First-principles data

With ωB97M-V//r2SCAN+rVV10 with a CCSD(T) cluster correction, we obtain for the reaction H2(g) + Cl* → H* + HCl(g) (exchange with a surface group; the two bonds swap partners) at a surface Si atom on Cl-terminated Si(110) (1.25 nm² cell) (remark: not checked against measurements; includes the strain of a crowded layer) an adsorption energy before reaction (negative if bound) of -0.05 eV, a reaction energy (from the separated reactants to the separated products) of 0.28 eV, a reaction energy (from the separated reactants to the adsorbed products, before desorption) of 0.06 eV and a desorption energy of the gaseous product of 0.22 eV.